Computed values

La2Mn2C2N (C2/m) was studied in DFT (r2SCAN), where its maximum sphere-projected spin moment equals 2.27 Bohr magnetons.